bond cleavage in gaseous TaCl4(OAc)⁻ yielding TaCl3(OAc)⁻ and a neutral Cl atom by ωB97M-V//ωB97X-D3(BJ) (remark: not checked against measurements; a ground state's spin is unsure) → energy change on dissociation at 0 K 4.68 eV
the gas-phase reaction AlF3 + H2O → AlF2(OH) + HF by PBE0-D3(BJ) (remark: not checked against measurements; the saddle lies below the separated products; the barrier from the reactants' complex may be much higher) → one-step enthalpic barrier at 298 K, measured from the isolated reactants 9.1 kJ/mol, ΔS_act at 298 K, 1 bar (one step, reactants at infinite separation) -124 J/(mol K)
the reaction CNH* → CN* + H* on Si-terminated ZrSi2(021) (axes c < a < b) by r2SCAN+rVV10//rev-vdW-DF2 (remark: not checked against measurements) → ΔE_r (each adsorbed species calculated separately) -0.57 eV
decomposition of adsorbed CH3C to adsorbed CH3 and adsorbed atomic carbon on the Ir(111) surface by optB88-vdW//rev-vdW-DF2 (remark: not checked against measurements) → ΔE_r (each adsorbed species calculated separately) 0.97 eV
gaseous VO⁺, cation of: vanadium monoxide by ωB97M-V//ωB97X-D3(BJ) → ground-state 2S + 1 value 3
gas-phase reaction ZrBr4 + NH3 → ZrBr3(NH2) + HBr by CCSD(T)//PBE0-D3(BJ) (remark: not checked against measurements; the barrier from the reactants' complex may be much higher) → one-step enthalpic barrier at 298 K, measured from the isolated reactants 78.3 kJ/mol
Pt(110) surface carrying 1.1 adsorbed chlorine atoms per nm², with no termination before adsorption, 0.87 nm² cell by r2SCAN+rVV10 (remark: its electronic state is in doubt; r2SCAN+rVV10's magnetism here may be an artefact) → pre-modification mean Bader charge of surface Pt that becomes bonded to 1 added Cl -0.03 e, mean net atomic charge (Bader) after modification, surface Pt with 1 added Cl neighbors 0.12 e, mean d(Pt–Pt) of intact back bonds, pre-modification, surface Pt receiving 1 added Cl 2.705 Å, mean Pt–Pt back-bond length after modification, intact back bonds of surface Pt bonded to 1 added Cl 2.729 Å
CHCHO adsorbed on Rh(111) by rev-vdW-DF2 → adsorbate net charge from Bader charge analysis -0.44 e, work-function difference between the surface with and without the adsorbate, one adsorbate per 1.01 nm² -0.42 eV, highest harmonic vibrational frequency of the adsorbate 2939 cm^-1
the gas-phase reaction GaCl3(C2H4) → GaCl3 + C2H4 by a collision-limit estimate on CCSD(T)//PBE0-D3(BJ) (remark: not checked against measurements) → log10 k_∞ (s⁻¹), upper bound, 200 °C 12.3, log10 k_∞ (s⁻¹), upper bound, 300 °C 13.1
reaction WF6(g) + 7/2 SiH4(g) → WSi2(s) + 3/2 SiF4(g) + 7 H2(g) by ωB97M(2) with measured sublimation enthalpies and rev-vdW-DF2's formation energy of the solid (remark: the same calculation in ωB97M-V missed its lab check) → ΔH_r at 298 K -7.12 eV
Mo (110), bare, reaction HfCl4 → HfCl3* + Cl* at a full inhibitor layer of aniline (bound by aniline → C6H6N* + ½ H2; 2.6 per nm²), less one molecule per cell,, 1.54 nm² cell by r2SCAN+rVV10 → r‡(Hf–Cl) for the reacting atoms 3.53 Å, r‡(Hf–Mo) for the reacting atoms 3.40 Å, r‡(Cl–Mo) for the reacting atoms 2.57 Å
interstitial Zn in densified vitreous SiO2, mean over cells' lowest sites by r2SCAN+rVV10 on r2SCAN geometries (remark: not checked against measurements; the glass is a bond-switching model) → (2+/0) level relative to the valence band maximum 2.73 eV